| Crystal | Case | Method | Remark | Log10 of the equilibrium fractional coverage by the intact molecule, ignoring reactions (250 °C) |
|---|---|---|---|---|
| TiN(111) terminated by a full O overlayer where the next N plane would sit, with one H per three O | tetrakis(dimethylamido)hafnium adsorbed on a full inhibitor layer of 3-hexyne (bound by hexyne + H* → C6H11*; 3.1 per nm²), 1.62 nm² cell, gas at 10 Pa | transition-state theory on r²SCAN+rVV10 | not checked against measurements; with estimated vibrations | -9.4 |
| amorphous SiO2 with 4.1 OH per nm², carrying the product of O-H* + Mo(MeCp)(CO)2(NO) → O-Mo(CO)2(NO)* + MeCpH | H2 adsorbed, 1.45 nm² cell, gas at 10 Pa | transition-state theory on r²SCAN+rVV10 | not checked against measurements; one patch of a glass that a learned potential made; the slab has a lower form | -7.7 |
| clean Ru(0001) surface | bis(acetylacetonato)dicarbonylruthenium adsorbed on a full inhibitor layer of butanethiol (bound by BuSH → C4H9S* + ½ H2; 5.7 per nm²), less one molecule per cell,, 1.57 nm² cell, gas at 10 Pa | transition-state theory on r²SCAN+rVV10 | not checked against measurements; with estimated vibrations | -8.3 |
| bare W(110) | (cyclopentadienyl)tris(dimethylamido)hafnium adsorbed on a full inhibitor layer of aniline (bound by aniline → C6H6N* + ½ H2; 2.7 per nm²), less one molecule per cell,, 1.48 nm² cell, gas at 10 Pa | transition-state theory on rev-vdW-DF2//r²SCAN+rVV10 | not checked against measurements; its electronic state is in doubt; with estimated vibrations | -6.4 |
| chlorinated monoclinic HfO2(-111), with 2.3 terminal Cl and 6.9 bridging Cl per nm² | MoF6 adsorbed, 1.31 nm² cell, gas at 10 Pa | transition-state theory on ωB97M-V//r²SCAN+rVV10 | not checked against measurements; includes the strain of a crowded layer | -8.9 |
| clean Cu(111) surface | bis(ethylcyclopentadienyl)ruthenium adsorbed on a full inhibitor layer of imidazole (bound by imidazole → C3H3N2* + ½ H2; 6.1 per nm²), less one molecule per cell,, 1.48 nm² cell, gas at 10 Pa | transition-state theory on rev-vdW-DF2//r²SCAN+rVV10 | not checked against measurements; with estimated vibrations | -9.3 |